Simulation summary

C54 TiSi2 (001) (space group #70) (8.5 Å thin film) was studied in r2SCAN meta-GGA (remark: doubtful: it includes the strain energy of another functional's geometry), where its surface energy per unit area equals 2.01 J/m^2.
Within DFT (PBE), orthorhombic Ag2CuSn (100) (space group #59) (9.4 Å thin film) is found to have a surface energy per unit area of 0.61 J/m^2.